Calculated properties

compound & symmetry & system & functional & result \\
\hline
Ga4Al2PAs5 & Cm & under biaxial strain of +1.5% in the (100) plane & r2SCAN & calculated minimum direct band gap 1.234 eV \\
ordered WS1.5Se0.5 & - & free-standing 2D crystal, uniaxial strain of +4% parallel to the shortest primitive vector, no Poisson relaxation & PBE & calculated energy band gap 1.33 eV \\